Computed values

Zn diffusion along the coincidence interface of Cu(111) with N-terminated WC-type TaN(0001), matched at 4:3 surface cells, rotated by 30°, TaN strained by -0.6% and -0.6% by RPBE (remark: the same calculation in r2SCAN missed its lab check; an idealized interface) => segregation energy referenced to the solute's lowest-energy site in bulk Cu (negative values favor segregation) -0.06 eV
N diffusion along the Σ3(111)[1-10] symmetric tilt GB in fcc Cu by r²SCAN (remark: this method missed its lab check) => segregation energy referenced to the solute's lowest-energy site in bulk Cu (negative values favor segregation) -0.09 eV